When Fe on W's site beside an adatom of H in free-standing monolayer 2H-WS2 is calculated with HSE06 (remark: such values missed their lab check), the transition level ε(0/+1) measured from the VBM is 0.44 eV, the transition level ε(0/+1) measured down from the CBM is 1.92 eV, the ε(+1/0) vs. vacuum is -5.67 eV, the transition level ε(-1/0) measured from the VBM is 1.43 eV, the transition level ε(-1/0) measured down from the CBM is 0.93 eV and the ε(0/-1) vs. vacuum is -4.68 eV.
We ran rev-vdW-DF2 on Re-for-Mo substitution in a freestanding 2H-phase MoS2 monolayer (remark: such values missed their lab check) and found that its transition level ε(-1/0) measured from the VBM is 2.02 eV, its transition level ε(-1/0) measured down from the CBM is -0.29 eV and its ε(0/-1) vs. vacuum is -4.14 eV.
We ran dielectric-dependent range-separated hybrid r2SCAN on Zr substitutional at the S site of freestanding single-layer 1T-ZrS2 (remark: such values missed their lab check) and found that its transition level ε(+1/+2) measured from the VBM is 1.48 eV, its transition level ε(+1/+2) measured down from the CBM is 1.38 eV and its ε(+2/+1) vs. vacuum is -6.02 eV.
We ran DD-RSH-CAM on an interstitial Ag atom in 2H-tungsten(IV) selenide (P63/mmc) (remark: a lower state may be missing; a less sure level; may be too deep; less sure for a partly filled d or f shell; this method missed its lab check) and found that its transition level ε(0/+1) measured from the VBM is 1.33 eV and its transition level ε(0/+1) measured down from the CBM is 0.18 eV.
When Al-site Hf in corundum (aluminum(III) oxide) is calculated with HSE06 (remark: spin-orbit coupling matters here, and is left out; less sure for a partly filled d or f shell; the host's gap may be too narrow; this method missed its lab check), the transition level ε(0/+1) measured from the VBM is 6.76 eV, the transition level ε(0/+1) measured down from the CBM is 1.35 eV, the transition level ε(-1/0) measured from the VBM is 7.39 eV and the transition level ε(-1/0) measured down from the CBM is 0.72 eV.
We ran r2SCAN+rVV10 with HSE06 band edges on an interstitial W atom in trigonal tellurium (remark: an unsure finite-size correction; a lower state may be missing; spin-orbit coupling matters here, and is left out; less sure for a partly filled d or f shell; a charge may not be stable; this method missed its lab check) and found that its transition level ε(+2/+3) measured from the VBM is 0.14 eV, its transition level ε(+2/+3) measured down from the CBM is 0.47 eV, its transition level ε(+1/+2) measured from the VBM is 0.27 eV, its transition level ε(+1/+2) measured down from the CBM is 0.35 eV, its transition level ε(0/+1) measured from the VBM is 0.36 eV and its transition level ε(0/+1) measured down from the CBM is 0.26 eV.
We ran HSE06 on interstitial Si in monoclinic HfO2 (P21/c) (remark: a lower state may be missing; the host's gap may be too narrow; this method missed its lab check) and found that its transition level ε(+2/+4) measured from the VBM is 3.30 eV, its transition level ε(+2/+4) measured down from the CBM is 2.38 eV, its transition level ε(0/+2) measured from the VBM is 4.65 eV and its transition level ε(0/+2) measured down from the CBM is 1.04 eV.
We ran HSE06 on CH on Te's site in free-standing monolayer 2H-MoTe2 (remark: such values missed their lab check) and found that its transition level ε(0/+1) measured from the VBM is -0.16 eV, its transition level ε(0/+1) measured down from the CBM is 1.73 eV, its ε(+1/0) vs. vacuum is -5.37 eV, its transition level ε(-1/0) measured from the VBM is 0.42 eV, its transition level ε(-1/0) measured down from the CBM is 1.15 eV and its ε(0/-1) vs. vacuum is -4.80 eV.
We ran r2SCAN on Ti on Ga's site in zinc-blende GaP (F-43m) (in its lowest form at each charge) (remark: not checked against measurements) and found that its transition level ε(0/+1) measured from the VBM is 0.57 eV, its ∂(ε(+1/0) − E_VBM)/∂P is -1 meV/GPa and its pressure dependence of the (+1/0) level depth below EC, d(EC − ET)/dP is -18 meV/GPa. Experimentally, GaP (F-43m) has a defect level above the valence band of 1 eV (for Ti, donor, substitutional, DLTS and DLOS).
When Zn on Si's site in alpha-quartz SiO2 (P3221) (net spin 0 μB at charge 0 and 1 μB at charge -1) is calculated with DD-r2SCAN, the transition level ε(-1/0) measured from the VBM is 3.68 eV and the transition level ε(-1/0) measured down from the CBM is 6.90 eV.
We ran r2SCAN on Si-site Cr in beta-trisilicon tetranitride (P63/m) (energetically preferred configuration in each charge state) (remark: not checked against measurements) and found that its transition level ε(-1/0) measured from the VBM is 2.28 eV, its ∂(ε(0/-1) − E_VBM)/∂P is 17 meV/GPa and its pressure dependence of the (0/-1) level depth below EC, d(EC − ET)/dP is -3 meV/GPa.
When interstitially incorporated In in amorphous Si3N4 (most stable site in each amorphous cell, cell-averaged) is calculated with PBEsol on r2SCAN geometries (remark: not checked against measurements; a learned potential made the glass; the guest binds to a flaw of the glass in some cells), the transition level ε(+1/+3) measured from the VBM is 0.27 eV.
When Se vacancy in freestanding monolayer 1T-SnSe2 is calculated with r2SCAN+rVV10 (remark: a carrier spreads over the cell; such values missed their lab check), the transition level ε(+1/+2) measured from the VBM is 0.19 eV, the transition level ε(+1/+2) measured down from the CBM is 0.92 eV, the ε(+2/+1) vs. vacuum is -6.15 eV, the transition level ε(0/+1) measured from the VBM is 0.63 eV, the transition level ε(0/+1) measured down from the CBM is 0.48 eV and the ε(+1/0) vs. vacuum is -5.71 eV.
We ran DD-r2SCAN on As on In's site in zinc-blende InP (F-43m) (in its lowest form at each charge) and found that its transition level ε(+1/+2) measured from the VBM is 0.59 eV, its ∂(ε(+2/+1) − E_VBM)/∂P is 13 meV/GPa and its pressure dependence of the (+2/+1) level depth below EC, d(EC − ET)/dP is 75 meV/GPa.
When an interstitial As atom in zincblende zinc monoselenide is calculated with HSE06 (remark: a lower state may be missing; a charge may not be stable; the host's gap may be too narrow; this method missed its lab check), the transition level ε(0/+1) measured from the VBM is 1.53 eV, the transition level ε(0/+1) measured down from the CBM is 0.89 eV, the transition level ε(-1/0) measured from the VBM is 1.65 eV and the transition level ε(-1/0) measured down from the CBM is 0.77 eV.
We ran DD-RSH-CAM on an interstitial F atom in cubic yttrium sesquioxide (Ia-3) (remark: a lower state may be missing; the guest may have taken a host atom's site; the host's gap may be too wide; this method missed its lab check) and found that its transition level ε(-1/+1) measured from the VBM is 2.32 eV and its transition level ε(-1/+1) measured down from the CBM is 4.76 eV.